Computed values

Formula & Case & Functional & Remark & Ground-state charge state in the p-type limit (E$_F$ at the Ge VBM) [e] & Stable charge state with the Fermi level at the conduction band minimum of Ge [e] \\
\hline
Ge dangling bond (backed by three O) with added O near the interface of GeO2 on Ge(001) & within non-crystalline GeO$_2$, 3.6 Å from interface no. 2 & TASK & one site in one model; shallow levels aren't counted; a lower structure may be missing; the passivant also bonds to other atoms; its rebonding leaves an atom further out short of a bond & 0.00 & -1 \\
interstitial H near the interface of Al2O3 on Ge(001) & 7.0 Å into the Ge from interface 2, the lower (001) face of Ge against Al2O3, bonded to 2 Ge at charge +1, bonded to 1 Ge at charge -1 & HSE06 & one site in one model; shallow levels aren't counted & 1 & -1 \\
H_i close to the Ge(001)–SiO$_2$ boundary & depth of 5.6 Å in amorphous SiO$_2$ from interface 2, 1 O neighbor(s) in charge state +1, 1 Si neighbor(s) in charge state -1 & TASK & one site in one model; shallow levels aren't counted; its depth differs with its charge & 1 & -1 \\